HISS run on N on Si's site near the interface of Si4O5N2 on Si(001), 2.1 Å into the Si from interface 1 (remark: one site in one model; shallow levels aren't counted; includes a wider rearrangement of the stack) finished: equilibrium charge state at EF = E_VBM of Si = 1 e, q at EF = E_CBM of Si = 0.00 e